DFT results

interstitial O atom in the vicinity of the a-HfO₂/a-InGaZn₄O₇ interface, depth of 1.0 Å in amorphous InGaZn₄O₇ from interface 2, 2 O neighbor(s) in charge state +2, 2 Hf and 1 Zn neighbor(s) in charge state -2 / TASK (remark: one site in one model; includes a wider rearrangement of the stack; the defect moves or rebonds away from this site; not converged with the cell's size; its depth differs with its charge; the same calculation in HSE06 missed its lab check) / thermodynamic charge-state transition energy (0/-2) measured from the valence band top of amorphous InGaZn₄O₇ 1.25 eV